Computed values

Q: What does DFT (PBE) give for the Co-Al-Fe compound Co3AlFe2 (#164)?
A: The magnetic moment is 1.62 μB per atom.

Q: What does DFT (PBE) give for the (0001) surface of Mn3Sn (P63/mmc) (8.5 Å film)?
A: The magnetic moment is 1.63 μB per atom.

Task: estimate the RPBE result for the (110) surface of L10 NiFe (P4/mmm) (5.3 Å film).
Answer: magnetic moment 1.78 μB per atom

Task: estimate the DFT (PBEsol) result for the (001) surface of Ni (Fm-3m) (3.5 Å film).
Answer: magnetic moment 0.71 μB per atom

Q: What does DFT (PBEsol) give for the (110) face of cobalt nickel boride (CoNi3B2) (#42) (5.4 Å film)?
A: The magnetic moment is 0.10 μB per atom.

Q: What does RPBE give for a (001)-oriented film of iron boride (FeB) (about 7 Å thick, with Al for the outermost B)?
A: The magnetic moment is 0.63 μB per atom.

Q: What does PW91 give for calcium manganese selenide (CaMn2Se4) (#227) (remark: not the ground state)?
A: The magnetic moment is 1.14 μB per atom.

Task: estimate the revPBE result for the (100) face of calcium cobalt phosphide (CaCo2P2) (#139) (5.8 Å film).
Answer: magnetic moment 0.00 μB per atom